Simulation summary

According to PBEsol + Boltzmann transport with a constant mean free path, LuPt (space group Pnma) (r2SCAN structure, axes b < c < a) (remark: not checked against measurements) has a transverse ordinary magnetoresistance Δρ/ρ0 (three-axis mean, B × mean free path = 100 T·nm) of 1.9 %, a transverse ordinary magnetoresistance Δρ/ρ0 (three-axis mean, B × mean free path = 1000 T·nm) of 48 %, a longitudinal orbital MR (three-axis average, field × mean free path = 100 T nm) of 1.1 % and a longitudinal orbital MR (three-axis average, field × mean free path = 1000 T nm) of 23 %.

According to LAK + Boltzmann transport with a constant mean free path, Sr3Rh8B6 (space group Fmmm) (r2SCAN structure, axes a < b < c) (remark: not checked against measurements) has a transverse ordinary magnetoresistance Δρ/ρ0 (three-axis mean, B × mean free path = 100 T·nm) of 2.1 %, a transverse ordinary magnetoresistance Δρ/ρ0 (three-axis mean, B × mean free path = 1000 T·nm) of 61 %, a longitudinal orbital MR (three-axis average, field × mean free path = 100 T nm) of 0.62 % and a longitudinal orbital MR (three-axis average, field × mean free path = 1000 T nm) of 10 %.

According to PBEsol + Boltzmann transport with a constant mean free path, CuS2 (space group Pnnm) (r2SCAN structure, axes c < a < b) (remark: not checked against measurements) has a transverse ordinary magnetoresistance Δρ/ρ0 (three-axis mean, B × mean free path = 100 T·nm) of 0.33 %, a transverse ordinary magnetoresistance Δρ/ρ0 (three-axis mean, B × mean free path = 1000 T·nm) of 12 %, a longitudinal orbital MR (three-axis average, field × mean free path = 100 T nm) of 0.19 % and a longitudinal orbital MR (three-axis average, field × mean free path = 1000 T nm) of 6.7 %.

According to LAK + Boltzmann transport with a constant mean free path, CrB-type ZrNi (crystal structure from r2SCAN, cell edges a, c, b in order of increasing length) (remark: not checked against measurements; the lattice has imaginary phonons at 295 K in one or more functionals) has a transverse ordinary magnetoresistance Δρ/ρ0 (three-axis mean, B × mean free path = 100 T·nm) of 1.0 %, a transverse ordinary magnetoresistance Δρ/ρ0 (three-axis mean, B × mean free path = 1000 T·nm) of 29 %, a longitudinal orbital MR (three-axis average, field × mean free path = 100 T nm) of 0.55 % and a longitudinal orbital MR (three-axis average, field × mean free path = 1000 T nm) of 13 %.